Simulation summary

titanium vanadium oxide TiVO4 (space group Cmmm) by SevenNet-0 (machine-learned potential) -> V/N 10.5 Å³/atom
ordered Sn0.25Si0.25Ge0.5 (space group R3m), V(Ge)× (next to 1 Si and 3 Sn), supercell of 28 atoms by PBE -> average outward displacement of the defect's nearest neighbors -0.426 angstrom, largest displacement magnitude among host-lattice atoms 0.510 angstrom